Calculations on Pb substituting for Sn (site 2 of 2) in Cu5AuSn2 (Amm2) (25% Pb) with DFT (r2SCAN) yield an electronic DOS in a window of about ±0.4 eV centered on the Fermi energy of 0.269 states/eV per atom. With LDA+SOC, we obtain for a sheet of hexagonal Ga2SeS (P6_3mc, no. 186) (N = 4 layers) (remark: doubtful) an EA of 4.05 eV.